First-principles data

PBEsol run on Ge2Si3C3Sn2 (#156) finished: formation energy = 0.4 eV per atom
PW91 run on Ga2NP (#156) (remark: doubtful: it includes the strain energy of another functional's geometry) finished: formation energy = -0.1 eV per atom
PET-MAD-S 1.6 (machine-learned potential) run on NaPF6 (#225) finished: formation energy = -3.0 eV per atom
WC run on B31 NiSi (remark: doubtful: it includes the strain energy of another functional's geometry) finished: formation energy = -0.6 eV per atom; vs experimental value: formation enthalpy = -89.6 kJ/mol (298 K)